Calculated properties

When Na₄Fe₂O₅ (space group P-1, no. 2) is calculated with DFT-r2SCAN, the net spin moment is 0.00 Bohr magnetons per atom.
We ran DFT-r2SCAN on radium azide (space group I422, no. 97) and found that its net spin moment is 0.00 Bohr magnetons per atom.
We ran r²SCAN+rVV10 on Zr₂SnO₂Se₄ (space group R-3m, no. 166) and found that its volume per atom is 20.7 Å³ per atom.
We ran r²SCAN+U on Cs₂MgMnF₆ (space group P4/mmm, no. 123) and found that its E_f is -3.25 eV/atom.
We ran DD-r²SCANH with spin-orbit coupling on Sr(OH)₂·H₂O (space group Pmc2₁, no. 26) and found that its calculated energy gap is 8.42 eV.
When ThRh₂Si (space group Cmcm, no. 63) is calculated with DFT-r2SCAN, the volume per atom is 18.6 Å³ per atom.
When LaBS₃ (space group P2₁, no. 4) is calculated with r²SCANh, the net spin moment is 0.00 Bohr magnetons per atom.
When Al₃RhO₆ (space group R3, no. 146) is calculated with r²SCAN+rVV10, the volume per atom is 9.0 Å³ per atom.
When Mg₂FeNi₅B₂ (space group P4/mbm, no. 127) is calculated with DFT-r2SCAN, the E_f is -0.25 eV/atom.
We ran DFT-r2SCAN on SrAg₂Si₂ (space group I4/mmm, no. 139) and found that its bulk modulus B_0 is 78 GPa.
We ran r²SCAN+rVV10 on Ag₂S₄O₁₃ (space group C2, no. 5) and found that its ρ_calc is 3.51 g/cm3 and its cohesion energy is 4.04 eV/atom.
When Pd₂Au₇In₃ (space group P4/mmm, no. 123) is calculated with DFT-r2SCAN, the elastic shear modulus is 25 GPa and the E is 72 GPa.
When Na₂PdF₄ (space group P4/mmm, no. 123) is calculated with r²SCAN+rVV10, the net spin moment is 0.00 Bohr magnetons per atom.
When TiFeCo₂ (space group P4/mmm, no. 123) is calculated with DFT-r2SCAN, the ρ_calc is 7.42 g/cm3, the decomposition energy (negative if stable) is 15 meV atom⁻¹, the cohesion energy is 5.00 eV/atom and the density of states at the Fermi level is 0.35 per eV per atom.
When Mn₅O₄(OH)₄Br₂ (space group Cm, no. 8) is calculated with DFT-PBE, the ρ_calc is 3.40 g/cm3 and the cohesion energy is 4.25 eV/atom.
When Na₄O(OH)₂ (space group C2/m, no. 12) is calculated with r²SCAN+rVV10, the volume per atom is 12.9 Å³ per atom.
We ran DFT-r2SCAN on BaMg₃Te₄ (space group I-42m, no. 121) and found that its calculated minimum direct band gap is 1.86 eV and its calculated electronic band gap E_g with SOC included is 1.61 eV.
We ran DFT-r2SCAN on Ba₂Gd₂O₅ (space group R-3m, no. 166) and found that its maximum atomic magnetic moment μ_max is 6.85 μ_B, its spontaneous magnetization is 0.00 T and its min(E_non-FM) − E_FM is -3.6 meV per magnetic atom.
We ran DFT-r2SCAN on ScCuGe (space group P6₃mc, no. 186) and found that its ρ_calc is 6.16 g/cm3, its decomposition energy (negative if stable) is -73 meV atom⁻¹, its cohesion energy is 4.64 eV/atom and its density of states at the Fermi level is 0.12 per eV per atom.
We ran DFT-r2SCAN on LaRu2IrBe2 (space group Cmmm) and found that its net spin moment is 0.00 Bohr magnetons per atom.
We ran r²SCAN+rVV10 on GdTh2As2Te (space group P63/mmc) and found that its ρ_calc is 8.93 g/cm3, its decomposition energy (negative if stable) is 77 meV atom⁻¹, its cohesion energy is 5.80 eV/atom and its density of states at the Fermi level is 0.60 per eV per atom.
When rhombohedral perovskite mercury titanate (space group R-3c, no. 167) is calculated with DFT-r2SCAN, the E_f is -2.09 eV/atom.
We ran DFT-HSE06 on LaPmO₃ (space group Cm, no. 8) (remark: 4f levels left out) and found that its calculated energy gap is 4.95 eV.
We ran the learned potential PET-OMATPES, at its own relaxed structure and not DFT's on Tl₃Fe₂Mo₂O₁₃ (space group P312, no. 149) and found that its MLIP-relaxed volume is 14.15 Å³ per atom, its MLIP formation energy (MLIP-relaxed structures) is -1.425 eV/atom and its MLIP energy above competing phases (MLIP-relaxed structures) is 114 meV atom⁻¹.